Simulation summary

O2 molecule at an interstitial site in amorphous InGaZnO with an In:Ga:Zn ratio of 1:3:6 by HSE (remark: a learned potential made the glass; not checked against measurements, and a related check on crystals missed) -> standard deviation over sites beside voids of the effective correlation energy U 0.40 eV
gas-phase ion-pair formation e⁻ + ZnH(OiPr) → Zn(OiPr)⁺ + H⁻ + e⁻ by CCSD(T)//ωB97X-D3(BJ) (remark: not checked against measurements) -> minimum energy thermochemically required for the reaction at 0 K 10.74 eV
gaseous GaMe3(SMe2), name: (dimethyl sulfide)trimethylgallium by ωB97M-V without VV10//ωB97X-D3(BJ) (remark: not checked against measurements) -> isotropic static electronic polarizability 17.5 Å^3
HfF4(100) surface, reaction Hf(py)* + pyridine(g) → Hf(py)2* (py = pyridine) at a top Hf atom (originally bonded to 6 F), surface area of 1.52 nm² per cell by rev-vdW-DF2//r2SCAN+rVV10 (remark: not checked against measurements; a state may be metastable) -> ΔE of ligand uptake -0.88 eV
clean (0001) surface of cobalt, O atom (bonded to C, and to Co of the surface) of intact adsorbed HCOOH, adsorbed at a surface density of 1.19 × 10¹⁴ per cm² by r2SCAN ΔSCF on r2SCAN+rVV10 geometries (remark: not checked against measurements) -> ΔBE(O 1s) vs. O bonded to C in HCOOH(g) (adsorbate-free surface work function Φ added) -1.82 eV, O 1s initial-state shift vs. C-bound O in HCOOH(g), adsorbate-free surface work function added 1.75 eV, electronic relaxation part of the work-function-corrected oxygen 1s XPS shift vs. O attached to C in HCOOH vapour (Φ of the adsorbate-free surface added) -3.57 eV
clean Si(001)-2×1, reaction Si2Cl6(g) → Si2Cl5* + Cl* (dissociative adsorption; the two halves go to the two atoms of one dimer) at whichever two nearby dimer atoms give the lowest path (bare Si and bare Si), 2.36 nm² cell by r2SCAN+rVV10 (remark: this method missed its lab check on barriers; a lower path may exist) -> activation barrier relative to the adsorbed state 0.34 eV, E_TS − E(separated reactants) -0.24 eV, activation energy of the reverse reaction 2.37 eV, max(E_j − E_i) over all states i and later states j of the reaction path 0.34 eV
a-InGaZnO4 (cooling rate 270 K/ps), Ga atom (neighbours O at 1.86, 1.92, 1.93 and 2.20 Å; H at 1.59 Å; nearest metal Zn at 2.94 Å; 1.59 Å from the defect) at interstitial H (charge -1; as H on metal; nearest metals Ga at 1.6 Å, Zn at 2.3 Å, Zn at 2.5 Å, In at 3.1 Å and Ga at 3.1 Å) by r²SCAN (remark: such values missed their lab check; a learned potential made the glass; usually not the lowest form at this charge) -> ⁷¹Ga quadrupole coupling C_Q (eQV_zz/h) -25.6 MHz, η_Q 0.55
splitting of surface-bound Mo(N(CH3)2)4 into the adsorbates Mo(CH3NCH2)(N(CH3)2)3 and H on the (110) face of molybdenum carrying 4.6 preadsorbed oxygen atoms per nm², in-plane cell area 1.75 nm² by harmonic transition-state theory on rev-vdW-DF2 (remark: this method missed its lab check on clean surfaces' barriers; may be too fast, as any rise to the separated fragments isn't counted) -> log10 of the forward rate coefficient in s⁻¹ at 200 °C 9.1, log10 of the forward rate coefficient in s⁻¹ at 300 °C 9.8, log10 of the forward rate coefficient in s⁻¹ at 400 °C 10.2, common logarithm of the reaction probability per surface collision from the gas phase at 300 °C, layer blocking not included 0.0
cubic Ag (Fm-3m, #225), under (111)[11-2] shear, all other stress components relaxed by r²SCAN -> G (small strain) 18.3 GPa
gaseous CoF2(OH), name: difluoro(hydroxo)cobalt by binary-encounter-Bethe (BEB) theory on Hartree-Fock orbitals with an ωB97M-V threshold (remark: not checked against measurements; Hartree-Fock's electronic state may differ from DFT's) -> σ_ion (total, electron impact, 15 eV) 0.101 Å², σ_ion (total, electron impact, 20 eV) 0.807 Å², σ_ion (total, electron impact, 30 eV) 2.63 Å², σ_ion (total, electron impact, 50 eV) 4.69 Å², σ_ion (total, electron impact, 70 eV) 5.61 Å², σ_ion (total, electron impact, 100 eV) 6.07 Å²
orthorhombic YRhSi (Pnma, #62), relaxed using the r2SCAN functional, b the shortest axis and c the longest by r2SCAN + Boltzmann transport with a constant mean free path (remark: this method missed its lab check; the bands' parts of the mean Hall coefficient nearly cancel, so unequal scattering could change even its sign) -> ordinary Hall effect (OHE) coefficient in a weak a-axis magnetic field at 295 K (negative for electrons) 2.41 ×10⁻¹⁰ m³/C, normal Hall coefficient at 295 K (low field along b, negative for n-type conduction) 2.06 ×10⁻¹⁰ m³/C, low-field ordinary Hall coefficient R_H at 295 K for B ∥ c -3.65 ×10⁻¹⁰ m³/C, orientationally averaged weak-field ordinary Hall coefficient at 295 K 0.274 ×10⁻¹⁰ m³/C
isolated neutral Cl–Au atom pair, b = 0 trajectory on the lowest electronic state found, as a function of relative translational energy by scalar-relativistic MP2 (remark: not checked against measurements) -> distance of closest approach r_0 at E = 1 eV 1.724 Å, distance of closest approach r_0 at E = 3 eV 1.658 Å, distance of closest approach r_0 at E = 10 eV 1.514 Å, distance of closest approach r_0 at E = 30 eV 1.318 Å, distance of closest approach r_0 at E = 100 eV 1.067 Å, distance of closest approach r_0 at E = 300 eV 0.843 Å
Al (Fm-3m), N-N pair (interstitial N), 108-site supercell by RPBE on rescaled r2SCAN geometries (remark: not checked against measurements; takes r2SCAN's k-mesh correction, which is too large for this functional; the interaction reaches far, so further shells and periodic images may matter) -> E_bind for the most energetically favourable geometry found (positive if bound) 0.313 eV
unsupported 6-cation-layer (001) slab cleaved from ferroelectric o-ZrO2 (Pca21), polar axis along c, under -3% biaxial strain, clean surfaces labeled by the as-cut polarization by r2SCAN+rVV10 (remark: not checked against measurements; the film left that phase as it relaxed, and what it became depends on the search) -> layer-averaged cation Bader charge (cation layer 1, numbered from the positive face of the polarisation) 2.60 e, layer-averaged cation Bader charge (cation layer 2, numbered from the positive face of the polarisation) 2.66 e, layer-averaged cation Bader charge (cation layer 3, numbered from the positive face of the polarisation) 2.67 e, layer-averaged cation Bader charge (cation layer 4, numbered from the positive face of the polarisation) 2.67 e, layer-averaged cation Bader charge (cation layer 5, numbered from the positive face of the polarisation) 2.66 e, layer-averaged cation Bader charge (cation layer 6, numbered from the positive face of the polarisation) 2.60 e
In-Ga-Zn oxide (amorphous, 3:1:2 metal atomic ratio), O atom (bonded to 2 Ga and 1 Zn at 1.81 to 1.91 Å), non-defective cell, melt-quench realization 4 by LAK on r2SCAN geometries (remark: such values missed their lab check; a learned potential made the glass) -> oxygen-17 quadrupolar coupling C_Q 2.13 MHz
bare Pt(111) slab, one impact of a neutral 4 eV Xe atom, θ_i = 45° from the normal, impact parameters b_1 = 1.09 Å and b_2 = 1.00 Å (both top-layer Pt), T_s = 0 K by r2SCAN molecular dynamics (remark: not checked against measurements; one trajectory, not a mean) -> final translational energy E_f of scattered Xe 2.29 eV, retained energy fraction of reflected Xe 57.2 %, exit angle of the scattered Xe from the surface normal 52 degrees, total scattering angle of reflected Xe with respect to the incident beam direction 84 degrees
gaseous SiF(NMe2)2, name: bis(dimethylamido)fluorosilicon by ωB97X-D3(BJ) -> Hirshfeld charge of the silicon atom 0.36 e, Hirshfeld charge of the fluorine atom -0.22 e, lowest Hirshfeld charge on a single dimethylamido ligand -0.08 e, most positive Hirshfeld partial charge on a single N(CH3)2 ligand -0.06 e, integrated spin density on the Si atom (Hirshfeld partitioning) 0.69, integrated spin density on the F atom (Hirshfeld partitioning) 0.06
3R-MoS2 (R3m), Cr on Mo's site, with the pure elements as reservoirs by rev-vdW-DF2 with HSE06 band edges (remark: not checked against measurements) -> formation energy ΔE_f with the Fermi level at the center of the bandgap 0.70 eV, defect charge state q (E_F at midgap) 0.00 e
cubic Cu (Fm-3m, #225), complex of an interstitial B atom and a substitutional Cl_Cu defect, pair at 3.39 Å in a cell of 108 lattice sites, no bridging host atoms, 6 Cu in the first shell of B by r²SCAN -> off-center displacement of Cl 0.33 Å
gas-phase dissociative ionization e⁻ + c-C4H2F6 → C4H2F5⁺ (SMILES F[C]1CC(F)(F)C1(F)F) + F + 2 e⁻, parent molecule: 1,1,2,2,3,3-hexafluorocyclobutane by PBE0-D3(BJ)//ωB97X-D3(BJ) -> minimum energy thermochemically required for the reaction at 0 K 13.82 eV
quartz (SiO2) (P3_221, #154), As-on-Si substitution next to an Al-on-Si substitution, charge +1, spin 1/2, about C1 symmetry, nucleus: O with 1 Si at 1.61 Å and 1 Al at 1.70 Å, 2.72 Å from the atom with the most spin by PBEsol on HSE06 geometries (remark: HSE06, which gave the structure, may spread the hole too far) -> isotropic ¹⁷O HFCC -8.16 MHz, b(¹⁷O) in A∥ = a + 2b -21.5 MHz, oxygen-17 quadrupole coupling constant (QCC) -2.62 MHz, local spin population from Voronoi analysis 0.140 electrons
4H-SiC (P63mc), P on Si's site next to interstitial H, on the hexagonal site of Si, net spin 0 μB at charge +2 and 1 μB at charge +1, in a metastable form at charge +2 by HSE (remark: one charge is never the lowest (negative U); the pair isn't bound at some charges) -> ΔQ in the one-dimensional configuration coordinate diagram (+2/+1) 4.11 amu^½ Å, largest atom displacement on changing charge state, +2/+1 1.38 Å
Si(NHSiH3)(NH2)2-NH2 + H2O reaction in aqueous solution (Si–N cleavage, silicon nitride cluster model), 3 additional explicit water molecules, pure water, associative mechanism by r2SCAN-D4/SMD//B3LYP-D4 (remark: this method missed its lab check; ωB97M-V's Si-N barriers are far below those from measured etch rates) -> ΔG‡(25 °C, largest rise from reactants or any earlier minimum) 66.3 kJ/mol, log10(k_Eyring/s⁻¹) per bond at 25 °C in pure water 1.2
fcc Rh(111) roughened by a compact island of about half a monolayer of its own atoms, 100 Å² surface cell by r²SCAN (remark: not checked against measurements) -> share of surface-reflected electrons that conserve k∥ 0.32, fraction of electron reflection that is interband 0.47